DFT results

rSCAN predicts that PtCo5Fe6 [Pmmm, no. 47] has a DOS within ~0.4 eV of E_F of 0.631 states/eV per atom, a spin polarization near E_F of -59.45 % and a maximum site-projected spin moment of 3.044 μB. DFT (PBEsol) predicts that Ag10Cu2Sn3Sb [Pm] (+1.6% uniaxial strain along [010], other dimensions held) has a DOS within ~0.4 eV of E_F of 0.259 states/eV per atom, a strain-induced change in total energy of 2.133 meV per atom and a uniaxial stress (tension positive) of 2.279 GPa.